K1 S2 Y1 (R-3m), +2% biaxial strain in the (11-20) plane by LDA (remark: without LO-TO splitting) -> top optical phonon 270 cm⁻¹
Cu1 La1 Si2 (R-3m) by PET-OMAD-S (machine-learned potential) (remark: without LO-TO splitting) -> top optical phonon 284 cm⁻¹
Ca1 Cu2 Ge1 Te4 (I-42m) by LDA (remark: doubtful: differences from other cells or methods may come from unequal k-meshes, smearings or other settings; without LO-TO splitting) -> top optical phonon 223 cm⁻¹
ordered MgLaAuSi1.5Ge0.5 (C2) by PBEsol (remark: without LO-TO splitting) -> top optical phonon 425 cm⁻¹